First-principles data

| compound | symmetry | system | method | result |
|---|---|---|---|---|
| barium rhodium antimonide BaRhSb2 | Cmcm | 121Sb Mössbauer resonance | r2SCAN+rVV10 | ⟨δ⟩ relative to InSb 0.17 mm/s |
| potassium rhenium fluoride KReF6 | R-3m | - | r²SCAN | ΔH_f -2.63 eV per atom |